Computed values

the gas-phase reaction HfCpCl3 → HfCl3 + Cp was studied in ωB97M-V//PBE0-D3(BJ) (remark: not checked against measurements), where its heat of reaction, ΔH, at 298 K equals 436.1 kJ/mol.
the formation of Zn(CH3CH)(C2H5) and CH4 from Zn(C2H5)2 and CH3 via gas-phase abstraction was studied in ωB97M-V//ωB97X-D3(BJ), where its reaction enthalpy ΔHr (298 K) equals -42.5 kJ/mol, its ΔG_rxn (100 °C, 1 bar) equals -45.3 kJ/mol, its ΔG_rxn (200 °C, 1 bar) equals -45.8 kJ/mol, its ΔG_rxn (300 °C, 1 bar) equals -46.1 kJ/mol and its ΔG_rxn (400 °C, 1 bar) equals -46.3 kJ/mol.
Within r²SCAN-D4//ωB97X-D3(BJ), the gas-phase reaction Mo(CO)5 + SiH3NHSiH3 → MoH(N(SiH3)2)(CO)5 (second reactant: a molecular model of an imide bridge; surface modeled: silicon nitride) (remark: not checked against measurements; the product's new H bridges the metal and a ligand's carbon) is found to have a reaction enthalpy ΔHr (298 K) of 49.6 kJ/mol.
Within optB88-vdW//PBE0-D3(BJ), the gas-phase reaction CH3CH(CH3)NHCCH → CH3CHCH2 + CHCNH2 (remark: not checked against measurements) is found to have a heat of reaction, ΔH, at 298 K of 75.6 kJ/mol.
Within r²SCAN-D4//ωB97X-D3(BJ), the gas-phase abstraction TiCpCl3 + CH3 → TiCpCl2 + CH3Cl (remark: the same calculation in ωB97M-V missed its lab check on transition metals' reaction enthalpies) is found to have a reaction enthalpy ΔHr (298 K) of 36.7 kJ/mol.
the gas-phase reaction Ta(NtBu)(NEtMe)3 + H2O → Ta(NtBu)(NEtMe)2(OH) + HNEtMe was studied in ωB97M-V//PBE0-D3(BJ) (remark: not checked against measurements), where its ΔrH(298 K) equals -49.6 kJ/mol, its ΔGr at 298 K and 1 bar equals -62 kJ/mol, its ΔGr at 500 K and 1 bar equals -73 kJ/mol and its ΔGr at 700 K and 1 bar equals -84 kJ/mol.
Within PBE0-D3(BJ), the gas-phase reaction CdH2 → Cd + H2 (remark: not checked against measurements) is found to have a ΔrH(298 K) of -46.7 kJ/mol and a reaction entropy at a temperature of 298 K and a pressure of 1 bar of 89 J/(mol K).
Within ωB97M-V//PBE0-D3(BJ), the gas-phase reaction SiI3OCH3 → SiI2OCH3 + I is found to have a heat of reaction, ΔH, at 298 K of 285.7 kJ/mol.
the gas-phase reaction Mo((CH3)3CN)2Cl2 → Mo((CH3)3CN)(NH)Cl2 + CH3C(CH2)CH3 was studied in CCSD(T)//PBE0-D3(BJ) (remark: not checked against measurements), where its heat of reaction, ΔH, at 298 K equals 110.1 kJ/mol.
Within optB88-vdW//PBE0-D3(BJ), the gas-phase reaction ZnI2 → ZnI + I is found to have a heat of reaction, ΔH, at 298 K of 285.8 kJ/mol.
Within PW6B95-D3(BJ)//ωB97X-D3(BJ), the gas-phase ligand exchange Ru(CH3)Cp(CO)2 + AlH3 → RuHCp(CO)2 + AlH2(CH3) (remark: not checked against measurements) is found to have a reaction enthalpy ΔHr (298 K) of -71.5 kJ/mol.
Within PBE0-D3(BJ)//ωB97X-D3(BJ), the formation of TaF4 and SiH3F from TaF5 and SiH3 via gas-phase abstraction (remark: the same calculation in ωB97M-V missed its lab check on transition metals' reaction enthalpies; strong spin-orbit coupling is left out) is found to have a reaction enthalpy ΔHr (298 K) of -41.0 kJ/mol.
Within r²SCAN+rVV10//PBE0-D3(BJ), the gas-phase reaction Nb(CH3)3Cl2 → Nb(CH2)(CH3)Cl2 + CH4 (remark: not checked against measurements) is found to have a heat of reaction, ΔH, at 298 K of 44.1 kJ/mol.
Within r²SCAN-D4//PBE0-D3(BJ), the gas-phase reaction POCl3 + HF → POFCl2 + HCl is found to have a ΔrH(298 K) of -50.4 kJ/mol.
Within ωB97M-V//PBE0-D3(BJ) in PySCF, the gas-phase reaction SiH2Br2 → SiH2Br + Br (remark: not checked against measurements) is found to have a heat of reaction, ΔH, at 298 K of 383.6 kJ/mol.
Within ωB97M-V//PBE0-D3(BJ), the gas-phase reaction P(NMe2)3 + NH3 → P(NH2)(NMe2)2 + HNMe2 (remark: not checked against measurements) is found to have a ΔrH(298 K) of 12.0 kJ/mol, a ΔGr at 298 K and 1 bar of 5 kJ/mol, a ΔGr at 500 K and 1 bar of -1 kJ/mol and a ΔGr at 700 K and 1 bar of -6 kJ/mol.
Within PW6B95-D3(BJ)//ωB97X-D3(BJ), the gas-phase reaction SiCl(CH3)3 + Si(OH)3(Si(OH)3) → Si(CH3)3(Si(OH)3) + SiCl(OH)3 (second reactant: a molecular model of an oxygen vacancy, which is an Si-Si bond; surface modeled: silica) (remark: not checked against measurements) is found to have a reaction enthalpy ΔHr (298 K) of 9.3 kJ/mol.
gas-phase silyl group transfer between InCl3 and SiH4 producing In(SiH3)Cl2 and HCl was studied in PBE0-D3(BJ)//ωB97X-D3(BJ) (remark: not checked against measurements), where its reaction enthalpy ΔHr (298 K) equals 45.0 kJ/mol.
the metathesis reaction TaBr5 + Si2H6 → TaHBr4 + SiH3SiH2Br in the gas phase was studied in CCSD(T)//ωB97X-D3(BJ) (remark: not checked against measurements), where its reaction enthalpy ΔHr (298 K) equals 31.3 kJ/mol.
the gas-phase reaction SiH3N(C(CH3)(NCH(CH3)2))(CH(CH3)2) → SiHN(C(CH3)(NCH(CH3)2))(CH(CH3)2) + H2 was studied in ωB97M-V//PBE0-D3(BJ) (remark: not checked against measurements), where its heat of reaction, ΔH, at 298 K equals 103.4 kJ/mol.
the protonolysis reaction In(CH3)3(g) + CH3OH(g) → In(CH3O)(CH3)2(g) + CH4(g) was studied in CCSD(T)//ωB97X-D3(BJ), where its reaction enthalpy ΔHr (298 K) equals -71.7 kJ/mol.
Within r²SCAN-D4//PBE0-D3(BJ), the gas-phase reaction cyclo[CH2CHCHCH2CHCHCHCH] → cyclo[CH2CHCHCHCHCHCHCH] + H is found to have a heat of reaction, ΔH, at 298 K of 273.6 kJ/mol.
Within CCSD(T)//PBE0-D3(BJ), the gas-phase reaction SnH3(NCO) → SnH2 + HNCO (remark: not checked against measurements) is found to have a ΔrH(298 K) of 117.9 kJ/mol.
the gas-phase oxidative addition Rh(hfac)(CO)2 + SiH4 → RhH(SiH3)(hfac)(CO)2 (hfac: hexafluoroacetylacetonate) was studied in ωB97M-V//ωB97X-D3(BJ) (remark: this method missed its lab check on transition metals' reaction enthalpies), where its reaction enthalpy ΔHr (298 K) equals -4.6 kJ/mol, its ΔG_rxn (100 °C, 1 bar) equals 45.4 kJ/mol, its ΔG_rxn (200 °C, 1 bar) equals 59.5 kJ/mol, its ΔG_rxn (300 °C, 1 bar) equals 73.4 kJ/mol and its ΔG_rxn (400 °C, 1 bar) equals 87.3 kJ/mol.
the gas-phase silylation Ir(CH2CHCHCH2)Cp + SiH4 → Ir(CH2CHCHCH2)(SiH3) + CpH was studied in PBE0-D3(BJ)//ωB97X-D3(BJ) (remark: not checked against measurements), where its reaction enthalpy ΔHr (298 K) equals 197.0 kJ/mol.
the gas-phase reaction SiHF3 → SiF3 + H was studied in r²SCAN-D4//PBE0-D3(BJ) (remark: not checked against measurements), where its heat of reaction, ΔH, at 298 K equals 398.3 kJ/mol.
Within PW6B95-D3(BJ)//ωB97X-D3(BJ), the gas-phase reaction MoOF4 + B(OH)(OSiH3)2 → MoO(OB(OSiH3)2)F3 + HF (second reactant: a molecular model of boron's hydroxyl; surface modeled: silica) (remark: not checked against measurements; the new group bends back onto the metal, which a surface may not allow) is found to have a reaction enthalpy ΔHr (298 K) of 3.9 kJ/mol.
the gas-phase protolysis Al(C2H5)3 + HCl → Al(C2H5)2Cl + C2H6 was studied in PW6B95-D3(BJ)//ωB97X-D3(BJ), where its reaction enthalpy ΔHr (298 K) equals -188.1 kJ/mol.
Within PW6B95-D3(BJ)//ωB97X-D3(BJ) (ωB97X-V for some structures), the gas-phase ligand exchange Ru(Me-amd)2(CO)2 + SiH2Cl2 → Ru(Me-amd)Cl(CO)2 + SiH2ClN(C(CH3)(NCH3))(CH3) (Me-amd: N,N'-dimethylacetamidinate) (remark: not checked against measurements) is found to have a reaction enthalpy ΔHr (298 K) of 35.2 kJ/mol.
Within PW6B95-D3(BJ)//ωB97X-D3(BJ), the gas-phase reaction CH3CH2SH + cyclo[NHSiH2NHSiH2] → CH3CH2SSiH2NHSiH2NH2 (second reactant: a molecular model of a silazane ring of two Si; surface modeled: silicon nitride) (remark: not checked against measurements; a structure keeps a stray imaginary mode) is found to have a reaction enthalpy ΔHr (298 K) of -87.2 kJ/mol.
Within CCSD(T)//PBE0-D3(BJ), the gas-phase reaction W(O)HF3 → WOF2 + HF (remark: not checked against measurements) is found to have a ΔrH(298 K) of 178.1 kJ/mol.
the gas-phase ligand exchange Mo(CH2CHCH2)Cp(CO)2 + AlH3 → MoHCp(CO)2 + AlH2(CH2CHCH2) was studied in ωB97M-V//ωB97X-D3(BJ) (remark: not checked against measurements), where its reaction enthalpy ΔHr (298 K) equals 120.6 kJ/mol, its ΔG_rxn (100 °C, 1 bar) equals 101.2 kJ/mol, its ΔG_rxn (200 °C, 1 bar) equals 95.7 kJ/mol, its ΔG_rxn (300 °C, 1 bar) equals 90.2 kJ/mol and its ΔG_rxn (400 °C, 1 bar) equals 84.7 kJ/mol.